Computed values

N adsorbed on clean Rh(100), coverage 0.9 nm⁻², 1.15 nm² supercell by r²SCAN+rVV10 (remark: its electronic state is in doubt) -> broken backbonds per supercell 0
GaN(0001), with OH on three in four of the top Ga atoms and H2O on the rest, after replacing 5.7 OH per nm² by Br, 1.05 nm² cell by r²SCAN+rVV10 (remark: a rebuilt layer, which a real surface needn't reach; the polar slab has an unscreened field; the starting surface has a lower form) -> broken backbonds per supercell 6